compound, space group, theory, remark, enthalpy of mixing ΔH_mix from the I4/mmm end members Y4N3 and Y4O3 [meV per atom]
Y8ON5, "Cmmm, orthorhombic", TM, doubtful: it includes the strain energy of another functional's geometry, -9.970